DFT results

## Sn-doped InN (P63mc, 2.78% of In sites substituted, 8.9×10²⁰ cm⁻³), periodic dopants in the neutral charge state, lattice vectors of the r2SCAN-relaxed undoped host, spin-orbit effects omitted
HSE06 on r2SCAN geometries results
remark: this method missed its lab check
rise of the absorption edge (undoped host with as many electrons in rigid bands): 1.732 eV
optical effective mass (undoped host with as many electrons in rigid bands): 0.383 m_e
unscreened plasma energy (undoped host with as many electrons in rigid bands): 1.79 eV

## zinc-blende BP [F-43m], H on P's site, charge +2, H relaxed off the site, no free-carrier scattering
PBEsol (partly with r2SCAN force constants) + T-matrix and Boltzmann transport results
remark: the same calculation in r2SCAN missed its lab check on dopants that give free carriers; rough, as it's largely extrapolated to long waves; from a small supercell, whose images affect the defect strongly
lattice thermal conductivity at 300 K (1e21 defects/cm³): 39.3 W/(m K)

## amorphous phase of Ta3N5, one Ar atom, at one cell's bottleneck, in a ring of 5 Ta and 5 N atoms, centred 1.58 Å from the nearest atom of the undisturbed glass, closest contact Ar to N 2.49 Å
transition-state theory on r2SCAN+rVV10 results
remark: not checked against measurements; a learned potential made the glass; bonds of the glass change; a lower path may be missing; uncertain by an order of magnitude or more; a real film may be far more permeable
log10 of the permeability in mol/(m s Pa) (that cell's, dilute gas, 25 °C): -126.1
log10 of the permeability in mol/(m s Pa) (that cell's, dilute gas, 200 °C): -84.8
log10 of the permeability in mol/(m s Pa) (that cell's, dilute gas, 400 °C): -63.9

## SiH adsorbed on Si-terminated Mo3Si(110) precovered with 17.7 F per nm², slab area 1.35 × 10⁻¹⁴ cm² per cell
optB88-vdW//rev-vdW-DF2 results
remark: the same calculation in rev-vdW-DF2 missed its lab check on clean surfaces; the surface itself rearranges; the layer rearranges into a higher form than its reference, and a lower one may exist; an adsorbed state may be short-lived
formation energy (against SiH4(g) and H2(g)): 1.60 eV
change in adsorption energy from the clean surface (positive if weaker): 2.15 eV

## reaction Ni(Me-amd)2* → Ni(CH3NC(CH3)NCH2)(Me-amd)* + H* on Al/Ni-terminated NiAl(110) precovered with 7.3 CH3 per nm², 1.64 nm² cell, Me-amd: N,N'-dimethylacetamidinate
r2SCAN+rVV10//rev-vdW-DF2 results
remark: the same calculation in rev-vdW-DF2 missed its lab check on clean surfaces' barriers; the surface itself rearranges; a bond is so stretched that an adsorbate may be little more than its pieces; the layer rearranges into a higher form than its reference, and a lower one may exist; the barrier may be far too high, as the path may not begin at the reactant's lowest pose
activation barrier from the adsorbed reactant: 1.54 eV

## single W atom adsorbed on Rh(110)
RPBE results
remark: the same calculation in r2SCAN+rVV10 missed its lab check on metal adatoms; the adatom is metastable, as it's lower once it enters or rearranges the surface
adsorption energy from the free atom (negative if bound): -6.751 eV

## amorphous Ga-Zn oxide (Ga:Zn = 1:1), Ga atom (bonded to 5 O; 3.19 Å from the defect) at an O vacancy with one H 2.4 Å away (charge -1; as H on metal; the missing O was bonded to 1 Ga and 2 Zn; the metals nearest to the vacant site are Ga at 1.4 Å, Zn at 1.6 Å, Zn at 1.7 Å, Ga at 3.3 Å and Ga at 3.4 Å)
LAK on r2SCAN geometries results
remark: such values missed their lab check; a learned potential made the glass; metals trap two of the electrons
quadrupole coupling C_Q of ⁷¹Ga: 19.3 MHz

## amorphous Ga-Zn oxide (Ga:Zn = 5:1), nearest metal to an H on metal at an O vacancy holding two H (charge +2)
r2SCAN ΔSCF results
remark: not checked against measurements; a learned potential made the glass; without the cell's charged background, about 0.2 eV higher per unit of positive charge
core-level Ga 2p binding-energy shift (relative to its element's mean in the defect-free film, mean over 8 sites where that is Ga): 0.34 eV
core-level Ga 2p binding-energy shift (relative to its element's mean in the defect-free film, lowest of 8 sites where that is Ga): 0.05 eV
core-level Ga 2p binding-energy shift (relative to its element's mean in the defect-free film, highest of 8 sites where that is Ga): 0.77 eV

## amorphous In-Ga-Zn oxide (In:Ga:Zn = 2:3:1), O atom (bonded to 1 In and 3 Ga; 3.23 Å from the defect) at interstitial H (charge +1; as a hydroxyl; nearest metals Ga at 2.6 Å, Ga at 2.6 Å, In at 2.7 Å, Zn at 2.8 Å and Ga at 2.8 Å)
r2SCAN results
remark: such values missed their lab check; a learned potential made the glass; includes a lasting rearrangement of the glass
quadrupole coupling C_Q of ¹⁷O: -3.38 MHz
field-gradient asymmetry η: 0.51

## α-cristobalite SiO2(101) slab bearing 4.9 single silanols (≡Si-OH) per square nanometer of surface, band of the rock of CH2 bonded to two C (the lower in wavenumber of 2 such; one mode per cell) at the reacting site after the step Ru(chd)(CO)3 → Ru(chd)(CO)2* + CO (chd = 1,3-cyclohexadiene), computational cell 1.6 nm² in area
rev-vdW-DF2 results
remark: such values missed their lab check in r2SCAN+rVV10; the product may have lower forms
harmonic wavenumber: 789 cm-1

## Cl-terminated Ge(100)-(2×1) (one Cl on each dimer atom) after adsorption of 18.8 O per nm², reaction H2O(g) → O(surface) + H2(g), periodic surface cell, 1.28 nm² in area
RPBE//r2SCAN+rVV10 results
remark: r2SCAN+rVV10 missed its lab check on metals; a rebuilt layer, which a real surface needn't reach
mean reaction energy (from zero up to this coverage): 0.32 eV

## reaction cyclo[CH2CH2CH2CH2CH2]* → cyclo[CH2CH2CH2CH2CH]* + H* on Si-terminated HfSi(210) (axes b < c < a)
r2SCAN+rVV10//rev-vdW-DF2 results
remark: not checked against measurements
reaction energy (each species adsorbed separately): 0.51 eV

## reaction CoCp(CO)2(g) + 1/2 CH3CH(CH3)OH(g) → Co(s) + CpH(g) + 1/2 CH3C(CH3)O(g) + 2 CO(g)
rev-vdW-DF2 results
remark: this method missed its lab check, putting depositions too far uphill
electronic reaction energy: 2.12 eV
reaction free energy with each gas at 1 bar (200 °C): 0.49 eV
reaction free energy with each gas at 1 bar (300 °C): 0.19 eV
reaction free energy with each gas at 1 bar (400 °C): -0.11 eV

## alpha-quartz germanium oxide, F replacing O (FO), N↑ − N↓ equivalent to 1 μB at q = 0 and 0 μB at q = -1, higher-lying local minimum at q = 0
DD-r2SCAN results
remark: one charge is never the lowest (negative U); it has rearranged away from the named sites; the carrier moves to other atoms on the way, and a lower barrier may exist; one vibration describes it poorly; such barriers missed their lab check, and real ones can be far lower
Marcus capture barrier (hole capture at charge -1): 0.63 eV

## polar orthorhombic Hf0.5Zr0.5O2 (space group Pca2_1) with 3.12% of the cations replaced by Ge and 3.12% by Ce, stress-free, one Hf15Zr15GeCeO64 SQS, monodomain, 1 = long axis, 3 = polarization direction with fluorite as the nonpolar reference
r2SCAN results
remark: not checked against measurements
elastic constant C11: 333 GPa
elastic constant C22: 390 GPa
elastic constant C33: 388 GPa
elastic constant C23: 131 GPa
elastic constant C13: 100 GPa
elastic constant C12: 130 GPa

## non-crystalline Ga-Zn oxide of metal composition Ga:Zn = 1:2, O atom (bonded to 1 Ga and 2 Zn; 2.69 Å from the defect) at an O vacancy (charge 0; the missing O was bonded to 1 Ga and 3 Zn; nearest metals Zn at 1.4 Å, Ga at 1.7 Å, Zn at 1.9 Å, Zn at 2.4 Å and Zn at 3.4 Å)
r2SCAN results
remark: such values missed their lab check; a learned potential made the glass
quadrupole coupling C_Q of ¹⁷O: 4.11 MHz
field-gradient asymmetry η: 0.42

## hafnon (hafnium orthosilicate), Co replacing Hf (CoHf), spin magnetic moments of 3 and 2 μB in charge states -2 and -3, respectively
DD-r2SCAN results
remark: such values missed their lab check
emission width at 0 K (hole capture at charge -3): 0.55 eV

## Ni diffusion along the coincidence interface of Rh(111) with Ti-terminated TiN(111), matched at 16:13 surface cells, rotated by 13.9°, TiN strained by -0.4% and -0.4%
r2SCAN results
remark: this method missed its lab check; an idealized interface; metastable, as the host can rebuild around the defect
segregation energy from its most stable site in bulk Rh (negative if bound): -0.12 eV

## transition state of the gas-phase protolysis NiCp(NO) + HI → NiI(NO) + CpH, singlet PES
ωB97X-D3(BJ) results
remark: spin-contaminated
H-C distance (forming bond): 1.65 Å
H-C Mayer bond order (forming bond): 0.24

## 4H-carborundum [No. 186], missing Si atom next to B replacing C (VSi–BC), at the h site of Si and the k site of C, spin moment 2 μB in charge state -1 and 1 μB in charge state -2
DD-r2SCAN results
remark: the same atoms are lower as another defect; such values missed their lab check
emission width at 0 K (hole capture at charge -2): 0.38 eV

## fluorinated α-Al2O3(0001), θ(F) = 15.3 nm⁻², ligand transfer F* + AlCl(CH3)2 → CH3* + AlFCl(CH3), which hands CH3 to a top Al atom (originally bonded to 3 O and 3 F; already with 1 CH3 in place of as many F), periodic surface cell, 1.37 nm² in area
ωB97M-V//r2SCAN+rVV10 results
remark: not checked against measurements; a surface atom is also pulled from its site; other bonds change too; the product has a lower form
reaction energy (from the separated reactants to the separated products): 1.76 eV
desorption energy of the gaseous product: 1.39 eV

## otherwise H-covered Si(111), band of the antisymmetric Si-H stretch of SiH3 bonded to Si (4 modes per cell) at the reacting site after the step Si2H6(g) → SiH3* + SiH3* (at two neighbouring top atoms (bare Si and bare Si)), 1.2 nm² cell
r2SCAN+rVV10 results
remark: the product may have lower forms
harmonic wavenumber of the band's lowest mode: 2209 cm-1
harmonic wavenumber of the band's highest mode: 2217 cm-1

## gaseous Si(OMe)3(dmp), name: (3-dimethylaminopropyl)trimethoxysilane
ωB97M-V without VV10//ωB97X-D3(BJ) results
remark: not checked against measurements
mean static electronic polarizability: 21.2 Å³

## non-crystalline In-Zn oxide of metal composition In:Zn = 2:1, H atom (neighbours Zn at 1.64 Å (which has 3 O), Zn at 1.75 Å (3 O); nearest O at 2.64 and 2.84 Å) at two interstitial H from a split H2 (charge 0; as one H on metal and a hydroxyl; the metals nearest to either H are Zn at 1.6 Å, Zn at 1.7 Å, In at 2.6 Å, Zn at 2.6 Å and In at 2.6 Å)
HSE06 on r2SCAN geometries results
remark: such values missed their lab check, which had only other elements; a learned potential made the glass
quadrupole coupling C_Q of ²H: 0.060 MHz
field-gradient asymmetry η: 0.40